Computed values

## gaseous CH2=NH, name: methanimine
G0W0@ωB97X-D3(BJ)//ωB97X-D3(BJ) results
remark: not checked against measurements
binding energy of occupied level 5 (counted from the highest, with levels of like energy grouped): 21.0 eV
binding energy of occupied level 6 (counted from the highest, with levels of like energy grouped): 28.8 eV

## Mo substituting for Ru at the Σ3 (111)[1-10] symmetric tilt grain boundary in CsCl-type RuAl, segregant areal density 3.24 nm^-2
PBEsol + Landauer transport results
remark: the same calculation in r2SCAN missed its lab check on pure metals' clean boundaries; may not be converged
specific resistance added to the clean boundary's: 0.62 fΩ m²
specific resistance: 2.11 fΩ m²
mean electron reflection probability: 74.5 %
Landauer conductance per area: 0.3527 ×10¹⁵ S/m²

## substitutional Cu (for Ni) at the NiAl/wurtzite-AlN (110)/(000-1) coincidence interface, AlN N-terminated, interfacial solute density of one atom per 0.93 nm², 8:11 surface cells in coincidence at 12.4°, AlN side strained by 3.7% and -2.7%
RPBE results
remark: not checked against measurements; an idealized interface, with no sites tried inside the AlN
segregation energy from a substitutional site in bulk NiAl (negative if bound) (most stable site): -0.53 eV

## HfZrO4 [Pc], C on O's site next to interstitial H, on the O site with 2 Hf + 1 Zr neighbours at a mean 2.11 Å, net spin 1 μB at charge 0 and 0 μB at charge -1, in a metastable form at charge -1
HISS results
remark: one charge is never the lowest (negative U); this method missed its lab check
transition level above valence band (0/-1): 3.46 eV
transition level below conduction band (0/-1): 3.04 eV

## β-Si3N4(0001) with 6.0 NH2 and 6.0 NH per nm², band of the Si-N stretch of NH2 bonded to Hf and Si (4 modes per cell) at the reacting site after the step N-HfCl3* + NH3 → N-HfCl2(NH2)* + HCl (earlier: HfCl4 binds at N-H and loses Cl as HCl), 1.5 nm² cell
rev-vdW-DF2 results
remark: such values missed their lab check in r2SCAN+rVV10; the product may have lower forms; less sure, as it couples to atoms that were held
harmonic wavenumber (intensity-weighted mean): 776 cm-1

## amorphous phase of In-Ga-Zn-O with 3:2:1 cation stoichiometry, O atom (bonded to 2 In and 1 Ga; 3.56 Å from the defect) at interstitial H (charge -1; as a hydroxyl; nearest metals In at 2.6 Å, In at 2.6 Å, Ga at 2.7 Å, In at 2.7 Å and Ga at 3.0 Å)
LAK on r²SCAN geometries results
remark: such values missed their lab check; a learned potential made the glass; it may ionize in a larger cell; metals trap two of the electrons, and in HSE06 such forms are almost never as stable as charge +1
quadrupole coupling C_Q of ¹⁷O: 4.36 MHz

## protonolysis reaction InCl3(g) + PH3(g) → In(PH2)Cl2(g) + HCl(g)
transition-state theory with Eckart tunneling on CCSD(T)//ωB97X-D3(BJ) results
remark: the same calculation in ωB97M-V missed its lab check on rates; its basis overbinds saddles with such heavy atoms, so the barrier is probably too low
log10 of the rate constant in cm³ molecule⁻¹ s⁻¹ (100 °C, high-pressure limit): -21.6
log10 of the rate constant in cm³ molecule⁻¹ s⁻¹ (200 °C, high-pressure limit): -19.8
log10 of the rate constant in cm³ molecule⁻¹ s⁻¹ (300 °C, high-pressure limit): -18.6
log10 of the rate constant in cm³ molecule⁻¹ s⁻¹ (400 °C, high-pressure limit): -17.7

## gas-phase insertion MoHCp(CO)3 + SiF2 → Mo(SiHF2)Cp(CO)3
ωB97M-V//ωB97X-D3(BJ) results
Eckart tunneling factor at the highest transition state (100 °C): 1
Eckart tunneling factor at the highest transition state (200 °C): 1
Eckart tunneling factor at the highest transition state (300 °C): 1
Eckart tunneling factor at the highest transition state (400 °C): 1